First-principles data

Calculations on gaseous OsBr3 (name: osmium tribromide) with G0W0@ωB97X-D3(BJ)//ωB97X-D3(BJ) (remark: not checked against measurements) yield an ionization energy of occupied level 1, counted from the highest, degenerate levels grouped of 8.8 eV, an ionization energy of occupied level 2, counted from the highest, degenerate levels grouped of 9.0 eV, an ionization energy of occupied level 3, counted from the highest, degenerate levels grouped of 9.4 eV, an ionization energy of occupied level 4, counted from the highest, degenerate levels grouped of 9.9 eV, an ionization energy of occupied level 5, counted from the highest, degenerate levels grouped of 10.0 eV and an ionization energy of occupied level 6, counted from the highest, degenerate levels grouped of 10.6 eV.
With HSE06, we obtain for N on O's site with added H near the interface of amorphous Al2O3 on amorphous In3GaZn2O8 (0.1 Å into the amorphous In3GaZn2O8 from interface 1) (remark: one site in one model; includes a wider rearrangement of the stack; its depth differs with its charge; the passivant doesn't stay bonded at the defect; not checked against measurements) an energy released on binding a free H atom, with the defect in charge state +5 both before and after of 3.64 eV and a H binding energy with E_F at midgap of a-In₃GaZn₂O₈ (free-atom reference, positive = bound) of 3.64 eV.
Calculations on the reaction NH2* → NH* + H* (decomposition of an adsorbed fragment; the group's H moves to a surface Ge atom that is two bonds from its site, and its N atom bonds to a surface Ge atom that is bonded to its site) at neighbouring atoms of two dimers in one row (Ge-NH2 and Ge-H) on otherwise clean Ge(001)-2×1 (2.56 nm² cell) with rev-vdW-DF2//r2SCAN+rVV10 (remark: not checked against measurements; a state with two lone dangling bonds may have a lower, spin-polarized form; its electronic state is in doubt) yield an energy of reaction of 1.15 eV.
Calculations on Ti on Hf's site in a stack of monoclinic HfO2(010) between TiN(001) electrodes with 7.5 more O per nm² (10.7 Å from the electrode's outer plane at interface 2, in the monoclinic HfO2, at a site bonded to 7 O, 9.4×10¹³ per cm²) with r²SCAN (remark: one site in one model; not checked against measurements) yield an E^f at the electrode E_F against elemental hcp Ti and hcp Hf of 1.78 eV.
Calculations on a defect pair of gallium-site lithium and gallium-site manganese (Li_Ga–Mn_Ga) in GaN (charge -1, Cs symmetry, local vibrational mode: the 5th highest of 7, in a phonon gap) with r²SCAN (remark: its lab check passed, but had no case like this) yield a harmonic wavenumber of 418 cm⁻¹, a harmonic wavenumber ν̃ of the ⁶Li-labeled defect (⁶Li replacing ⁷Li) of 427 cm⁻¹ and a harmonic frequency ω with nitrogen-15 substituted for one nitrogen-14 atom at a distance of 2.02 Å from the defect's lithium of 414 cm⁻¹.
With HSE06 on r2SCAN geometries, we obtain for an O atom (bonded to 2 In, 1 Ga and 1 Zn; 3.30 Å from the defect) at interstitial H (charge +1; as a hydroxyl; nearest metals In at 2.7 Å, In at 2.8 Å, In at 3.0 Å, Ga at 3.2 Å and Ga at 3.3 Å) in a-InGaZnO₄ at a low density of 5.53 g/cm³ (remark: such values missed their lab check; a learned potential made the glass; includes a lasting rearrangement of the glass; the sign means little, as η is near 1) a ¹⁷O quadrupolar coupling constant C_Q of -3.47 MHz.
With ωB97M-V/SMD//B3LYP-D4, we obtain for Si–O bond cleavage in Si(OH)₃-OH by F⁻ in aqueous solution (6 extra explicit H2O, [etchant] = 1 M, associative pathway) (remark: this method missed its lab check) a free energy of the pre-reaction complex with respect to the isolated reactants at 25 °C of 5.6 kJ/mol, an activation free energy from the separated reactants to the first transition state (Si–F bond formation) at 25 °C of 31.3 kJ/mol, a G_rel of the intermediate (adduct, 25 °C, separated reactants as reference) of 20.5 kJ/mol, a free energy of the second transition state (Si–O bond breaking and 2 hydrogen transfers) with respect to the isolated reactants at 25 °C of 65.5 kJ/mol and a G_rel of the product complex (25 °C, reference: infinitely separated reactants) of 12.5 kJ/mol.
With PBEsol, we obtain for zinc blende GaN doped with 25% Cr on the cation sites (relaxed lattice parameters and positions (zero stress), one Ga₃₆Cr₁₂N₄₈ SQS, no configurational averaging) (remark: not checked against measurements; a structure has almost no gap, so the k-mesh may be too coarse) an energy relative to the wurtzite phase of -16.5 meV per formula unit.
Calculations on CH₃CHCHC(ads) → CH₂CHCHC(ads) + H(ads) on NiSi(010) (Ni/Si termination, b < a < c) with RPBE//rev-vdW-DF2 yield an activation energy (E_a) relative to the adsorbed reactant state of 1.09 eV.
With r2SCAN+rVV10, we obtain for the ligand transfer F* + HBr → Br* + HF, which hands Br to a top Al atom (originally bonded to 2 O and 2 F) on amorphous Al₂O₃ with 7.2 F/nm² (periodic surface cell, 1.11 nm² in area) (remark: one patch of a glass that a learned potential made; the surface is metastable, as it has a lower form) a TS Bader partial charge on the reacting Al atom of 2.59 e, a TS Bader partial charge on the reacting F atom of -0.80 e, a TS Bader partial charge on the reacting H atom of 0.50 e and a TS Bader partial charge on the reacting Br atom of -0.54 e.
With r2SCAN on r2SCAN+rVV10 geometries, we obtain for an N atom (bonded to 2 H and N) of intact adsorbed N2H4 on α-cristobalite SiO₂(101) slab with a surface F density of 4.9 atoms/nm² (at a coverage of 0.61/nm²) an atoms-in-molecules (AIM) charge on N in the ground state of -0.77 e, a Q_Bader of N (final state, incl. core-hole charge) of -0.90 e and a core-hole-induced increase in the adsorbate's Bader electron count (overestimates CT) of 0.11.
Calculations on a Ga atom (bonded to 4 O; 2.90 Å from the defect) at an O vacancy holding two H (charge 0; as two H on metals; the missing O was bonded to 1 In and 2 Zn; nearest metals Zn at 2.0 Å, In at 2.0 Å, Zn at 2.3 Å, In at 3.2 Å and Ga at 3.5 Å) in In-Ga-Zn oxide (amorphous, 3:1:2 metal atomic ratio) with LAK on r2SCAN geometries (remark: such values missed their lab check; a learned potential made the glass) yield a C_Q(⁷¹Ga) of 12.1 MHz.
With r2SCAN + T-matrix and Boltzmann transport, we obtain for gallium-site cobalt (Co_Ga) in GaSb (defect charge -1, spin moment 3 μ_B, concentration 1·10²⁰ cm⁻³, neglecting scattering by free electrons and holes) (remark: this method missed its lab check on dopants that give free carriers; the defect's scattering is probably a little low; leaves out scattering by the defect's spin or reorientation) a lattice thermal conductivity at 300 K with a boundary scattering length of 20 nm of 4.23 W m-1 K-1, a lattice thermal conductivity at 300 K with a boundary scattering length of 100 nm of 9.49 W m-1 K-1 and a lattice thermal conductivity at 300 K with a boundary scattering length of 1000 nm of 19.2 W m-1 K-1.
With PBE0-D3(BJ)//ωB97X-D3(BJ), we obtain for the gas-phase protolysis Ti(OH)3F + H2O → Ti(OH)4 + HF (remark: the same calculation in ωB97M-V missed its lab check on transition metals' reaction enthalpies) a heat of reaction ΔH at 298 K of 51.9 kJ/mol.
With PBEsol at r2SCAN's lattice, we obtain for S on O's site next to a vacancy of Zn in wurtzite ZnO in P63mc (charge -2, Cs symmetry, local vibrational mode: the highest of 4 found about its light atoms, in a phonon gap) (remark: its lab check passed, but had no case like this) a harmonic wavenumber of 339 cm⁻¹.
Calculations on the Ru(C₁₀H₁₂N₂O₈)(H₂O)²⁻ ion in water solution (octahedral, singlet, ligand bound by 2 amine N and 3 carboxyl O; ligand, in any protonation state: ethylenediaminetetraacetate) with B3LYP-D4/C-PCM with no outer waters yield a d(O–H) of the most positively charged hydrogen of 0.968 Å, a zero-point energy of 693.8 kJ/mol and a CN of Ru of 6.
Calculations on a Zn atom (bonded to 4 O at 1.91 to 2.16 Å) in amorphous Ga-Zn oxide (Ga:Zn = 1:5) (defect-free, quenched sample 3) with HSE06 on r2SCAN geometries (remark: such values missed their lab check; a learned potential made the glass) yield a ⁶⁷Zn quadrupolar coupling constant C_Q of 21.6 MHz.
With rev-vdW-DF2, we obtain for Pd_5/β-Si₃N₄(10-10) with surface NH₂ and NH densities of 4.5 and 4.5 nm⁻², respectively (most stable configuration found, no reaction with the surface) (remark: the same calculation in r2SCAN+rVV10 missed its lab check) a ΔE per atom relative to bulk metal of 1.51 eV, a binding energy per atom relative to free atoms (positive = bound) of 2.51 eV and an energy to split into supported clusters of 3 and 2 atoms of 2.21 eV.
With LAK with a full core hole on r2SCAN geometries, we obtain for an O atom (neighbours Ga at 1.85 Å (which has 4 O), Zn at 1.92 Å (5 O), In at 2.04 Å (5 O); 3.28 Å from the defect) at an O vacancy (charge 0; the missing O was bonded to 1 In, 1 Ga and 2 Zn; nearest metals Ga at 1.6 Å, In at 1.6 Å, Zn at 2.7 Å, Zn at 2.9 Å and Ga at 3.1 Å) in In-Ga-Zn oxide (amorphous, 1:1:2 metal atomic ratio) (spectrum broadened by 1 eV, photon energies calibrated using the experimental ZnO peak) (remark: not checked against measurements; a learned potential made the glass) an O K-edge σ_abs at peak 1 of 4 of 0.76 Mb, a σ_abs at O K-edge peak 2 of 4 of 0.85 Mb, a σ_abs at the 3rd of 4 O K-edge peaks of 0.58 Mb and a maximum cross-section of the 4th of 4 peaks in the O K-edge absorption spectrum of 0.42 Mb.
With r2SCAN with half a core hole, we obtain for an O atom (neighbours Ga at 1.90 Å (which has 5 O), Ga at 1.99 Å (5 O), In at 2.22 Å (6 O), In at 2.37 Å (6 O)) in In-Ga-Zn oxide (amorphous, 2:3:1 metal atomic ratio) (defect-free quenched configuration #2, spectral broadening 1 eV, measured ZnO peak used as the energy calibration standard) (remark: such values missed their lab check; a learned potential made the glass) an O K-edge absorption threshold (taken at a cross-section of 0.25 Mb) of 532.61 eV, a normalized first moment of the O K-edge XAS spectrum over 528–548 eV of 538.96 eV, a position of the 1st of 3 absorption peaks at the O K edge of 534.6 eV, an O K-edge XAS peak position (peak 2 of 3) of 538.4 eV and an O K-edge absorption peak energy (3rd of 3 peaks) of 543.1 eV.
Calculations on initially unpassivated 4H-SiC(11-20) with 7.5 nm⁻² adsorbed Br (periodic surface cell, 1.07 nm² in area) with RPBE//r2SCAN+rVV10 (remark: r2SCAN+rVV10 missed its lab check on level shifts) yield a vacuum potential energy step change from the unmodified surface, relative to the deep-slab potential of 0.40 eV.
With r2SCAN+rVV10//rev-vdW-DF2, we obtain for the reaction Ru(acac)2(CO)2* → Ru(CH3C(O)CC(CH3)O)(acac)(CO)2* + H* on Al-terminated RuAl(100) precovered with 22.3 Ru per nm² (1.61 nm² cell, acac: acetylacetonate) (remark: the same calculation in rev-vdW-DF2 missed its lab check on clean surfaces' barriers; the program warned about an electronic state; the search may have missed a lower arrangement of the layer) an apparent activation barrier, referenced to the gas-phase reactant of -4.66 eV.
Calculations on Y-doped rutile TiO₂ with 2 Y replacing Ti and 1 O vacancy per 8 formula units (IrO₂-clamped (110) epitaxial film, most stable arrangement identified, space group Cm, ideal rutile axis convention with a ≤ b) with r2SCAN+rVV10 (remark: not checked against measurements; the rutile cell may be better seen as another phase, as it has trigonal-prismatic sites; the rutile cell is partly reconstructed; for one orientation of the dopants; the film keeps a shear from its dopants' order) yield a cell parameter a of 4.529 Å, a lattice constant b of 4.820 Å and a cell parameter along the c axis of 3.167 Å.
With r2SCAN+rVV10, we obtain for CO on AlN(10-10) where each outermost Al holds one OH and each outermost N holds one H (undissociated, 1.08 molecules/nm²) (remark: the surface is metastable, as it has a lower form) a shortest nonbonded distance from C of the adsorbed species to H of the substrate surface of 2.62 Å and a maximum adsorption-induced C–O bond length change of 0.000 Å.